Calculated properties

ordered Ga$_{0.25}$Al$_{0.75}$Sb$_{0.75}$As$_{0.25}$ (space group No. 25); DFT (PBEsol); bulk modulus 57 GPa
TaW2Mo (space group Imm2); MACE-MPA-0 (machine-learned potential); bulk modulus 329 GPa
ordered Al$_{0.5}$In$_{0.5}$Sc (space group No. 63); PET-OMAD-S (machine-learned potential) (remark: doubtful: it relaxed to a cell whose proportions differ from the given one's by over 8%); bulk modulus 73 GPa
Sc$_3$InB$_4$ (space group No. 47); hybrid DFT (HSE06); bulk modulus 135 GPa
ordered InP$_{0.8}$Sb$_{0.2}$ (space group No. 160); PET-OMat-S (machine-learned potential); bulk modulus 51 GPa
Ta$_8$ZrNb (space group No. 2); DFT (PBEsol); bulk modulus 186 GPa
Sc$_3$Rh$_3$Ge$_2$Si (space group No. 189); DFT (PBEsol); bulk modulus 160 GPa
MgPd$_2$Ga (space group No. 123); DFT (PBEsol); bulk modulus 125 GPa